Computed values

| Compound | Space group | Functional | Result |
|---|---|---|---|
| tetragonal CoMoSi2 | P4/mmm, #123 | MACE-MPA-0 (machine-learned potential) | lowest optical phonon frequency at Γ (imaginary shown as negative) 98.42 1/cm |
| HfSn5N8 | I-4 | PET-OMat-S (machine-learned potential) | cell volume per atom 15.6 Å³/atom |